Formula	Symmetry	Method	Magnetic moment per atom [μB/atom]
Ga8Bi3Sb5	P1, no. 1	r2SCAN+rVV10	0.00